Calculated properties

r2SCAN+U gives alpha-NaMnO2 a B/G of 1.50, a P-wave velocity VP of 6.85 km/s, a transverse elastic wave velocity vt of 4.07 km/s, a vm of 4.51 km/s, a Debye temp. of 607 K and a κph,min of 1.7 W/m-K.
r2SCAN+rVV10 predicts that BaCu2Te2 (Pnma) has a B/G of 2.19, a P-wave velocity VP of 3.61 km/s, a transverse elastic wave velocity vt of 1.92 km/s, a vm of 2.15 km/s, a Debye temp. of 218 K and a κph,min of 0.48 W/m-K.
r2SCAN predicts that BaLaAg10 (Pmmm) (remark: metallic, and in good metals electrons carry most of the heat) has a B/G of 3.26, a P-wave velocity VP of 3.42 km/s, a transverse elastic wave velocity vt of 1.60 km/s, a vm of 1.80 km/s, a Debye temp. of 191 K and a κph,min of 0.47 W/m-K.
r2SCAN gives SrZn2As2 (P-3m1) a B/G of 1.61, a P-wave velocity VP of 4.54 km/s, a transverse elastic wave velocity vt of 2.64 km/s, a vm of 2.93 km/s, a Debye temp. of 310 K and a κph,min of 0.69 W/m-K.
r2SCAN+rVV10 gives Ca3Y3MgSe8 (R-3m) (remark: metallic, and in good metals electrons carry most of the heat) a B/G of 1.58, a P-wave velocity VP of 4.94 km/s, a transverse elastic wave velocity vt of 2.90 km/s, a vm of 3.21 km/s, a Debye temp. of 324 K and a κph,min of 0.69 W/m-K.
r2SCAN gives YMgCuZn (F-43m) (remark: metallic, and in good metals electrons carry most of the heat) a B/G of 1.98, a P-wave velocity VP of 4.72 km/s, a transverse elastic wave velocity vt of 2.59 km/s, a vm of 2.89 km/s, a Debye temp. of 324 K and a κph,min of 0.78 W/m-K.
r2SCAN+U gives Cu3GaV4O14 (P1) a B/G of 2.04, a P-wave velocity VP of 5.16 km/s, a transverse elastic wave velocity vt of 2.81 km/s, a vm of 3.13 km/s, a Debye temp. of 396 K and a κph,min of 1.1 W/m-K.
r2SCAN gives LaGaO3 (P4/mbm) a B/G of 1.87, a P-wave velocity VP of 6.75 km/s, a transverse elastic wave velocity vt of 3.78 km/s, a vm of 4.20 km/s, a Debye temp. of 550 K and a κph,min of 1.5 W/m-K.
r2SCAN+rVV10 predicts that BaLaPt2Sb2 (P-3m1) (remark: metallic, and in good metals electrons carry most of the heat) has a B/G of 2.63, a P-wave velocity VP of 3.62 km/s, a transverse elastic wave velocity vt of 1.82 km/s, a vm of 2.04 km/s, a Debye temp. of 202 K and a κph,min of 0.44 W/m-K.
r2SCAN predicts that ScMo2 (P6_3/mmc) (remark: metallic, and in good metals electrons carry most of the heat) has a B/G of 3.53, a P-wave velocity VP of 5.61 km/s, a transverse elastic wave velocity vt of 2.54 km/s, a vm of 2.87 km/s, a Debye temp. of 325 K and a κph,min of 0.86 W/m-K.
r2SCAN predicts that rock-salt NaH has a B/G of 1.13, a P-wave velocity VP of 6.07 km/s, a transverse elastic wave velocity vt of 3.87 km/s, a vm of 4.25 km/s, a Debye temp. of 528 K and a κph,min of 1.3 W/m-K.
r2SCAN predicts that CaY2AgAu2In3 (Amm2) (remark: metallic, and in good metals electrons carry most of the heat) has a B/G of 2.25, a P-wave velocity VP of 3.80 km/s, a transverse elastic wave velocity vt of 2.01 km/s, a vm of 2.24 km/s, a Debye temp. of 235 K and a κph,min of 0.54 W/m-K.